DFT results

crystal	space group	system	functional	result
Ba2Nb2O5	No. 123	-	DFT-r2SCAN	incompressibility 131 GPa
Fe2Sn3Sb	No. 42	(010) facet	DFT-r2SCAN	E_surf 0.6 J/m2
Cu4TiSe4	No. 160	temperature: 300	Boltzmann equation in PET-MAD, on a structure that the potential relaxed and DFT didn't	relative weight of the Wigner coherence term in κ_lat at 300 K (BTE with an ML interatomic potential) 7.88 %; fraction of the scattering of heat-carrying phonons arising from four-phonon (4ph) processes at 300 K in a Boltzmann transport calculation with a machine learning interatomic potential (MLIP) 18.0 %; phonon MFP at 50% of cumulative κ_L at 300 K from the Boltzmann transport equation with an MLIP 49.9 nm; a-axis lattice thermal conductivity at 300 K (BTE, machine-learned potential) 1.66 W/(m·K); κ_L along b at 300 K (BTE, MLIP) 1.66 W/(m·K); lattice thermal conductivity along [001] at 300 K obtained by solving the BTE with MLIP force constants 1.17 W/(m·K)
Sc2ZrN3	No. 194	-	DFT-r2SCAN	shear modulus G 164 GPa; Young's modulus of elasticity 397 GPa
Li3Ni7TiO11	No. 1	-	DFT-r2SCAN	volume per atom 9 Å^3/atom
PtHf5Sn6S24	No. 162	-	rev-vdW-DF2	heat of formation -0.9 eV per atom
Hg2BeTe3	No. 44	-	r²SCAN with the gap of HSE06, with independent particles	thin-film extinction coefficient (k) at λ = 248 nm 1.59; optical constant n of the film at a wavelength of 248 nm 2.42
SnRe2O6	No. 162	-	DFT-r2SCAN	net magnetization 0.0 μB per atom